{"formula": "OH-terminated α-cristobalite SiO2(101) with 4.9 single Si-OH groups per nm²", "case": "band of the symmetric N-C stretch of CH3 bonded to N (mixed with the rock of CH3 bonded to N; 3 modes per cell) at the reacting site after the step B-O-H* + Hf(NMe2)4 → B-O-Hf(NMe2)3* + HNMe2 (earlier: BCl3 binds at O-H and loses Cl as HCl, then H2O replaces the grafted group's Cl with OH, releasing HCl (twice)), 1.6 nm² cell", "xc": "rev-vdW-DF2", "remark": "the product may have lower forms", "avg. bond length (stretching bonds) [angstrom]": 1.456}